Simulation summary

## ordered Mo$_{0.5}$W$_{0.5}$Te$_2$, atomically thin sheet
optB88-vdW results
lowest Γ-point phonon frequency excluding acoustic modes (imaginary reported as negative): 72.22 cm^-1